Calculated properties

Task: estimate the DFT-HSE06 result for Sr at the La position (SrLa) in Ba₂LaTaO₆ (R3̄, No. 148) (site fraction 1/4) (remark: doubtful: it includes the strain energy of another functional's geometry).
Answer: energy of substitution 4.77 eV

Q: What does r2SCAN+rVV10 give for a sheet of SiSbTe3 (R-3) (1 layer)?
A: The ionization potential is 5.13 eV.

Q: What does DFT-r2SCAN give for Cu substituting for Zn in Ca3ZnMnO6 (R-3c) (1 in 4) (remark: not the ground state; doubtful)?
A: The cell parameter a is 9.115 angstrom, the unit-cell edge length c is 10.58 angstrom, the average distance from the dopant site to its 6 nearest neighbors is 2.196 angstrom and the volume change per atom is 0.145 %.

Task: estimate the rev-vdW-DF2 result for Ti substituting for Zr in 1T-ZrTe2 (P-3m1) (1 in 9).
Answer: density of states N(E) averaged over approximately E_F ± 0.4 eV 0.369 states/eV per atom

Task: estimate the r2SCAN+SOC result for a (0 1 0) slab of PdAu₂Sn₄ (C2/m, No. 12) (film 10.4 angstroms in thickness) (remark: doubtful: it includes the strain energy of another functional's geometry).
Answer: E_surf 0.86 J/m2

Q: What does MS-B86bl give for VCr₂AlB₄ (Pmmm, No. 47)?
A: The density of states N(E) averaged over approximately E_F ± 0.4 eV is 0.383 states/eV per atom.

Q: What does DFT-HSE06 give for Ca3CoMnO6 (R-3c)?
A: The computed gap between the highest occupied and lowest unoccupied levels is 3.374 eV and the maximum site-projected spin moment is 2.894 μ_B.

Q: What does HSE12s give for a (112̄0) slab of ordered In₀.₇₅Ga₀.₂₅N (R3̄m, No. 166) (film 6.4 angstroms in thickness)?
A: The computed band gap is 0.00 eV.

Q: What does mTASK give for a neutral vacancy on the Ag sublattice (VAg) in Ag₂HgO₄ (I4₁/a, No. 88) (28-atom supercell)?
A: The computed largest gap near E_F is 0.298 eV and the computed gap between the highest occupied and lowest unoccupied levels is 0.129 eV.

Task: estimate the HSEsol result for a (1 0 0) slab of plutonium oxybromide (P4/nmm, No. 129) (film 4.0 angstroms in thickness).
Answer: maximum site-projected spin moment 4.230 μ_B

Task: estimate the HISS+SOC result for Mg₂ZnSSe₂ (Cmc2₁, No. 36).
Answer: computed smallest valence-to-conduction band gap at the same k-point 3.894 eV

Task: estimate the DFT-HSE06 result for Re substituting for Sn in calcium stannate (R3̄, no. 148) (1 in 8) (remark: doubtful: it includes the strain energy of another functional's geometry).
Answer: energy of substitution 1.43 eV

Task: estimate the DFT-HSE06 result for chalcopyrite cadmium germanium phosphide (I4̄2d, No. 122).
Answer: bulk modulus B_0 75 GPa

Q: What does DFT-PBEsol give for Ta at the Cu position (TaCu) in 3R-copper aluminum oxide (doped with 11.1% tantalum)?
A: The net magnetic moment of the simulation cell (spin only) is 2 μ_B and the maximum site-projected spin moment is 0.509 μ_B.

Task: estimate the DFT-PBEsol result for a (0 1 0) slab of LaTaN₂O (P2₁/m, No. 11) (film 7.8 angstroms in thickness).
Answer: ionization potential 4.28 eV

Task: estimate the DFT-HSE06 result for ordered Sn₀.₅Ge₀.₅Te (Cmcm, No. 63).
Answer: density of states N(E) averaged over approximately E_F ± 0.4 eV 0.171 states/eV per atom